Calculations on an O atom (bonded to 2 H, and to Hf of the surface; donating an H bond to O) of intact adsorbed H2O on hydroxylated monoclinic HfO₂(1̄11) slab carrying 2.3 terminal OH groups, 2.3 bridging OH groups and 2.3 H₂O molecules per square nanometer of surface (adsorbed at a surface density of 0.76 × 10¹⁴ per cm²) with HSE06 ΔSCF on r2SCAN+rVV10 geometries (remark: its lab check passed, but had no case like this) yield a BE(O 1s) relative to E_vac of the surface prior to adsorption (single-line experimental calibration) of 538.15 eV and an O 1s CLS relative to the substrate component of 3.43 eV.